Computed values

At the r²SCAN on r²SCAN+rVV10 geometries level, a surface Mo atom (bonded to H and 10 Mo, and to C of the adsorbate; level with the adsorbate-free surface's top heavy atom; one of 2 alike) beside reacted EtI (split into C2H5 (on Mo) and I (on Mo)) on bare Mo(110) (coverage 0.89 per nm²) (remark: other products may be lower) shows a Bader charge of Mo (ground state) of 0.15 e, a Bader charge of Mo (with the core hole, counting its charge) of -0.30 e and a range of the initial-state Mo 3d5/2 shifts over the like atoms (highest less lowest) of 0.11 eV.